Computed values

## BaNiSn$_2$Ge (112) (space group I4mm, tetragonal), top layer Ni, then BaSn$_2$ and, on the other side, top layer Ge, then BaSn$_2$
DFT (r2SCAN) results
surface energy averaged over both terminations: 0.67 J/m^2
mean direction-averaged surface stress (tensile positive): 0.7 N/m

## LuNb$_{0.5}$Ta$_{0.5}$O$_4$ (space group C2/c, monoclinic), random solid solution
hybrid DFT (HSE06) results
calculated energy gap: 5.3 eV

## BeSnAsP (space group I2$_1$2$_1$2$_1$, orthorhombic), substitutional antimony on the tin site
r2SCAN with HSE06 band edges results
remark: further charges may be stable
E$_{ZPL}$ (hole capture, initial charge 0): 0.96 eV
Franck-Condon shift d$_{FC}$ for capture of a hole by a center of charge 0: 0.24 eV
average vibrational quantum for hole capture by a center of charge 0: 31 meV
lower bound on the Huang–Rhys factor S for hole capture in charge state 0: 7.7
classical NMP hole-capture barrier (initial charge state 0): 0.54 eV
emission maximum assuming radiative hole capture by a center of charge 0: 0.72 eV

## β-GaSe (space group P63/mmc), As on Se's site, in the growth that favours it most
r2SCAN+rVV10 with HSE06 band edges results
defect formation energy at mid-gap: 0.45 eV

## SiTe$_3$ (100) (space group Pnma, orthorhombic), top layer 2 Te, then Te
r2SCAN+rVV10 results
E$_{surf}$: 0.4 J/m^2

## Y$_{0.5}$Lu$_{1.5}$O$_3$ (space group Ia$\bar{3}$, cubic), random solid solution
DFT (r2SCAN) results
alloy formation energy relative to the end members: 2.3 meV per atom
regular solution parameter Ω: 0.030 eV per shared site
mass density: 8.33 g/cm³
(V − V$_{Vegard}$)/V$_{Vegard}$: 0.0 %

## Hf$_3$Ni$_4$Sb$_4$ (100) (space group I$\bar{4}$2m, tetragonal), top layer 2 Ni, then Hf$_3$Sb$_4$, from the bulk band edges
DFT (r2SCAN) results
valence band maximum below the vacuum level: 4.4 eV

## Ni$_2$Zn$_3$Ge (110) (space group Fd$\bar{3}$m, cubic), top layer a half layer of NiZn$_2$, then Ge
DFT (r2SCAN) results
electron work function: 4.6 eV